compound, symmetry, system, functional, remark, result
Mg2Cu3Zn, #194, "lithium replacing zinc (Li(Zn)), 1/6 substitution", HSE06 hybrid DFT, -, density of states within about 0.4 eV of the Fermi energy 0.299 states/eV per atom
La5Zn2Sn, #140, "indium replacing zinc (In(Zn)), 1/8 substitution", TM, -, density of states within about 0.4 eV of the Fermi energy 1.240 states/eV per atom
Ta4NbVN6, #174, "neutral vacancy on the tantalum sublattice (v(Ta)) (site 2 of 3), 36 atoms/cell", r2SCAN meta-GGA, -, density of states within about 0.4 eV of the Fermi energy 0.230 states/eV per atom
WNi12Zn3, #123, "cobalt replacing nickel (Co(Ni)) (site 4 of 5), doped with 8.33% cobalt", v2-sregTM, -, density of states within about 0.4 eV of the Fermi energy 0.829 states/eV per atom; spin polarization P close to the Fermi level -38.93 %; total spin magnetic moment of the cell 3.691 μB; largest single-site spin moment (m_max) 0.760 μB
Fe2TlS2, #139, -, r2SCAN meta-GGA, -, density of states within about 0.4 eV of the Fermi energy 0.441 states/eV per atom
Mo2Si3C5, #8, "neutral vacancy on the molybdenum sublattice (V(Mo)), 30 atoms/cell", HSE06 hybrid DFT, "doubtful: the average over energy may be far from the value at the Fermi level itself, and can even change the other way", density of states within about 0.4 eV of the Fermi energy 0.243 states/eV per atom
Ti3MoRh2, P-3m1, -, AM05, -, density of states within about 0.4 eV of the Fermi energy 0.557 states/eV per atom
C54 TiSi2, Fddd, "Bi substituting for Ti, 1 in 12", SOGGA, -, density of states within about 0.4 eV of the Fermi energy 0.405 states/eV per atom
Al3B4N6As, #160, "germanium replacing boron (Ge(B)) (site 1 of 4), doped with 25% germanium", r2SCAN+SOC, -, density of states within about 0.4 eV of the Fermi energy 0.160 states/eV per atom
ordered CuIn1.5Ga0.5, #115, "neutral indium on the gallium site (In(Ga)), 24 atoms/cell", r2SCAN meta-GGA, -, density of states within about 0.4 eV of the Fermi energy 0.296 states/eV per atom
Mg2Rh, I4/mcm, "Ag substituting for Mg, 1 in 16", DFT (PBEsol), -, density of states within about 0.4 eV of the Fermi energy 0.490 states/eV per atom
Ti6Al7, #166, -, r2SCAN meta-GGA, -, density of states within about 0.4 eV of the Fermi energy 0.576 states/eV per atom
ordered Ta0.625Nb0.375C, #123, -, HSE06 hybrid DFT, -, density of states within about 0.4 eV of the Fermi energy 0.275 states/eV per atom
Nb3S4, #176, "molybdenum replacing niobium (Mo(Nb)), 1/12 substitution", TM, -, density of states within about 0.4 eV of the Fermi energy 0.390 states/eV per atom
Ti4CuGaN2, #187, "neutral vacancy on the titanium sublattice (V(Ti)) (site 1 of 2), 32 atoms/cell", r2SCAN meta-GGA, -, density of states within about 0.4 eV of the Fermi energy 0.532 states/eV per atom
La2Pd5P2, #123, "sulfur replacing phosphorus (S(P)), 1/8 substitution", DFT (PBEsol), -, density of states within about 0.4 eV of the Fermi energy 0.331 states/eV per atom